hexagonal Ru2B3 (P6_3/mmc), palladium replacing ruthenium (Pd_Ru), 25% Pd-doped / N12 / density of states within about 0.4 eV of the Fermi energy: 0.305 states/eV per atom
tetragonal SrPdSb (I4_1md), calcium replacing strontium (Ca_Sr), site fraction 1/10 / DFT (PBEsol) / density of states within about 0.4 eV of the Fermi energy: 0.438 states/eV per atom
LiEuPSe4 (Ama2) / hybrid DFT (HSE06) / density of states within about 0.4 eV of the Fermi energy: 0.001 states/eV per atom / largest on-site spin moment: 6.962 μB
ordered Hf0.5Zr0.25Ti0.25Te2, neutral missing tellurium atom (v_Te) (next to 2 Hf and 1 Ti) in a sheet, calculated in a cell of 36 atoms / r²SCAN+SOC / density of states within about 0.4 eV of the Fermi energy: 0.419 states/eV per atom
Zr3W3N4 (C2), neutral W vacancy (site 1 of 2), 30-atom cell / DFT (LDA) / density of states within about 0.4 eV of the Fermi energy: 0.385 states/eV per atom
Ca2CuZn4Ge3 (C222), Ga substituting for Ge (4-fold site), 1 in 9 / DFT (PBEsol) / density of states within about 0.4 eV of the Fermi energy: 0.283 states/eV per atom
tetragonal ZrPt6Ag (P4/mmm) / DFT (r2SCAN) / density of states within about 0.4 eV of the Fermi energy: 0.745 states/eV per atom
rhombohedral Ta3V2C5 (R-3m) / optB88-vdW / density of states within about 0.4 eV of the Fermi energy: 0.447 states/eV per atom